Simulation summary

Task: estimate the PBE result for a neutral vacant oxygen site (Va_O) in 2H-CuScO2 in P63/mmc (32-atom simulation cell, with respect to the elemental phases).
Answer: defect formation enthalpy ΔH_f 5.26 eV

Task: estimate the PBEsol result for a neutral Be-on-As antisite (site 1 of 3) in Be2Si2As3P in Pm (32-atom cell, from the pure elements).
Answer: defect formation enthalpy ΔH_f 3.51 eV

Task: estimate the PBE result for a neutral native molybdenum interstitial (Mo_i) in wulfenite (PbMoO4) (24-atom simulation cell, with respect to the elemental phases) (remark: doubtful: it includes the strain energy of another functional's geometry).
Answer: defect formation enthalpy ΔH_f 2.50 eV

Q: What does r2SCAN give for a neutral H interstitial in diamond cubic Si in Fd-3m (32-atom cell, from the pure elements) (remark: doubtful: it includes the strain energy of another functional's geometry)?
A: The defect formation enthalpy ΔH_f is 1.73 eV.

Task: estimate the PBE result for a neutral vacant silicon site (Va_Si) (next to 4 Si) in Si5C3 in P-43m (32-site supercell, μ_Si at the Si-rich limit) (remark: doubtful: it includes the strain energy of another functional's geometry).
Answer: defect formation enthalpy ΔH_f 1.24 eV

Task: estimate the PBE result for a neutral silicon-on-germanium antisite defect (Si_Ge) in Si2GeSn in P3m1 (36-atom simulation cell, with respect to the elemental phases).
Answer: defect formation enthalpy ΔH_f 0.12 eV

Task: estimate the PBE+D3(BJ) result for a neutral Ga-on-Te antisite (site 1 of 2) in Ga2TeSe in P3m1 (32-atom cell, from the pure elements).
Answer: defect formation enthalpy ΔH_f 2.06 eV

Task: estimate the PBEsol result for a neutral Nb-on-Ta antisite in Ag2TaNbO6 in R-3 (40-atom cell, from the pure elements).
Answer: defect formation enthalpy ΔH_f 0.60 eV

Q: What does PET-OMat-S (machine-learned potential) give for a neutral vacant silicon site (Va_Si) in alpha-quartz SiO2 (27-site supercell, μ_Si at the Si-rich limit)?
A: The defect formation enthalpy ΔH_f is 15.89 eV.

Q: What does PBE give for a neutral Si vacancy (site 1 of 2) in GeSi5N8 in I-4 (28-atom cell, from the pure elements)?
A: The defect formation enthalpy ΔH_f is 10.03 eV.

Task: estimate the PBE+D3(BJ) result for a neutral Mo vacancy (next to 6 S) in MoWS3Se in P3m1 (36-atom cell, from the pure elements).
Answer: defect formation enthalpy ΔH_f 6.90 eV

Task: estimate the r2SCAN result for a neutral vacant oxygen site (Va_O) in calcite-type InBO3 in R-3c (40-atom simulation cell, with respect to the elemental phases).
Answer: defect formation enthalpy ΔH_f 5.91 eV

Task: estimate the PBE result for a neutral native tin interstitial (Sn_i) in L12 Pd3Sn in Pm-3m (32-site supercell, μ_Pd at the Pd-rich limit).
Answer: defect formation enthalpy ΔH_f 6.35 eV

Q: What does PBEsol give for a neutral hydrogen interstitial (H_i) in IrCu in P-6m2 (36-site supercell, μ_Cu at the Cu-rich limit)?
A: The defect formation enthalpy ΔH_f is 0.22 eV.

Q: What does PBEsol give for a neutral vacant tungsten site (Va_W) in W2Ta3 in Fmmm (35-site supercell, μ_Ta at the Ta-rich limit)?
A: The defect formation enthalpy ΔH_f is 4.06 eV.

Q: What does PET-OMat-S (machine-learned potential) give for a neutral Mo-on-W antisite in WMoSi4 in C2/m (36-atom cell, from the pure elements)?
A: The defect formation enthalpy ΔH_f is -0.48 eV.

Q: What does PBE+D3(BJ) give for a neutral bromine-on-phosphorus antisite defect (Br_P) in TiPBr in P3m1 (27-atom simulation cell, with respect to the elemental phases)?
A: The defect formation enthalpy ΔH_f is -1.14 eV.

Q: What does RPBE give for a neutral Li vacancy in LiMgPtSn in F-43m (32-atom cell, from the pure elements) (remark: doubtful: it includes the strain energy of another functional's geometry)?
A: The defect formation enthalpy ΔH_f is 0.24 eV.

Task: estimate the PET-MAD-S 1.6 (machine-learned potential) result for a neutral vacant iridium site (Va_Ir) in IrRhAl2 in P4/mmm (32-atom simulation cell, with respect to the elemental phases).
Answer: defect formation enthalpy ΔH_f 1.72 eV

Q: What does PBE give for a neutral vacant gallium site (Va_Ga) in AlGaN2 in P-4m2 (32-atom simulation cell, with respect to the elemental phases) (remark: doubtful: it includes the strain energy of another functional's geometry)?
A: The defect formation enthalpy ΔH_f is 6.53 eV.

Task: estimate the PBEsol result for a neutral native lithium interstitial (Li_i) in KLiBi2O6 in R3 (30-atom simulation cell, with respect to the elemental phases).
Answer: defect formation enthalpy ΔH_f -3.21 eV

Task: estimate the PBE result for a neutral vacant tungsten site (Va_W) (next to 6 S) in a sheet of W3S5Te (27-atom simulation cell, with respect to the elemental phases) (remark: doubtful).
Answer: defect formation enthalpy ΔH_f 6.37 eV

Task: estimate the PET-OMat-S (machine-learned potential) result for a neutral Mn interstitial in LaMnSi2 in Cmcm (32-atom cell, from the pure elements).
Answer: defect formation enthalpy ΔH_f 1.71 eV

Task: estimate the PBE result for a neutral iron-on-bismuth antisite defect (Fe_Bi) (site 1 of 2) in ScBi2FeO6 in R3 (30-atom simulation cell, with respect to the elemental phases).
Answer: defect formation enthalpy ΔH_f 1.43 eV

Q: What does PBE give for a neutral native vanadium interstitial in Sr3VRuO7 in I4mm (24-atom simulation cell, with respect to the elemental phases)?
A: The defect formation enthalpy ΔH_f is 4.08 eV.

Task: estimate the PBEsol result for a neutral vacant antimony site (Va_Sb) (site 2 of 2) in In2Ga4P3Sb3 in Pmm2 (24-atom simulation cell, with respect to the elemental phases).
Answer: defect formation enthalpy ΔH_f 1.71 eV

Task: estimate the MACE-MPA-0 (machine-learned potential) result for a neutral vacant indium site (Va_In) (site 3 of 3) in In3Ga2AlAs6 in P3m1 (36-atom simulation cell, with respect to the elemental phases).
Answer: defect formation enthalpy ΔH_f 2.41 eV

Task: estimate the rev-vdW-DF2 result for a neutral niobium-on-tungsten antisite defect (Nb_W) (site 2 of 2) in TaNbW2Se8 in Pmm2 (24-atom simulation cell, with respect to the elemental phases).
Answer: defect formation enthalpy ΔH_f -0.99 eV

Task: estimate the SevenNet-l3i5 (machine-learned potential) result for a neutral vacant zinc site (Va_Zn) (site 2 of 2) in 4H-ZnS (32-site supercell, μ_Zn at the Zn-rich limit).
Answer: defect formation enthalpy ΔH_f 3.77 eV

Q: What does RPBE give for a neutral vacant yttrium site (Va_Y) in LaYAl2O6 in R32 (40-atom simulation cell, with respect to the elemental phases) (remark: doubtful: it includes the strain energy of another functional's geometry)?
A: The defect formation enthalpy ΔH_f is 11.49 eV.

Q: What does SevenNet-0+D3(BJ) (machine-learned potential) give for a neutral vacant lithium site (Va_Li) in LiNO3 in R-3c (40-atom simulation cell, with respect to the elemental phases)?
A: The defect formation enthalpy ΔH_f is 4.34 eV.

Task: estimate the PET-OMAD-S+D3(BJ) (machine-learned potential) result for a neutral vacant molybdenum site (Va_Mo) in β-MoSi2 (27-site supercell, μ_Mo at the Mo-rich limit).
Answer: defect formation enthalpy ΔH_f 3.71 eV